First-principles data

Cu9S5 [R-3m]; r2SCAN+rVV10; least plasma energy over polarisations: 1.46 eV; ratio of the second-greatest to the greatest of the three principal plasma energies: 1; share of sunlight that a flat surface absorbs: 69 %; transmittance of daylight through a film 10 nm thick: 49 %; plasmonic quality −ε1/ε2 at 633 nm: 0.00; reflectance at 633 nm: 32 %